First-principles data

Within DFT-HSE06, substitutional iridium on the silicon site (Ir(Si)) in SiO₂ (#182) (on 1 of 12 sublattice sites) is found to have a calculated occupied-unoccupied gap of 2.386 eV, a total spin magnetic moment of the cell of 1 μB and a largest local spin magnetic moment μ_spin of 0.647 μB. Within DFT-PBEsol, Tl₂LiAgI₂Cl₂ (#25) is found to have an effective mass of electrons of 0.55 mₑ. Within PBEsol+DMFT, Pt substituting for Fe in L12 Fe3Ga (Pm-3m) (8.33% Pt) is found to have a highest long-lived on-site d-electron moment in the paramagnetic (PM) phase of 1.931 μB and a largest unscreened (instantaneous) d-shell local moment of 2.402 μB. Within MS-B86bl, In substituting for Au in CrPd9Au2 (P4/mmm) (1 in 4) (remark: not the ground state; doubtful: it includes the strain energy of another functional's geometry) is found to have an energy of substitution of -1.53 eV.